{"formula": "a-In17Ag5As21Se57 (at.%)", "xc": "r2SCAN+rVV10", "remark": "a learned potential made the glass", "harmonic c_V at 500 K [J g⁻¹ K⁻¹]": 0.287, "harmonic c_V at 600 K [J g⁻¹ K⁻¹]": 0.288}